Task: estimate the HSE06 result for a complex of the Ga vacancy and substitutional Sn on the Ga site in ZB GaAs (charge -1, spin 1/2, about C1 symmetry, nucleus: As with 3 Ga at 2.42 to 2.45 Å, 3.65 Å from the atom with the most spin) (remark: probably depends on the cell's size; sensitive to the k-mesh).
Answer: arsenic-75 quadrupolar coupling constant CQ -48.2 MHz, asymmetry parameter η 0.16, Voronoi spin population of the atom 0.054 electrons, site-projected net spin of s character (PAW sphere) 0.005 electrons, p-orbital spin population in the atom's PAW sphere 0.027 electrons and Nd↑ − Nd↓ in the atom's PAW sphere 0.001 electrons